r²SCAN+rVV10 gives La₅Pt₂N₂ (#46) a shortest La–N bond length of 2.34 angstrom and a shortest La–Pt bond length of 2.93 angstrom.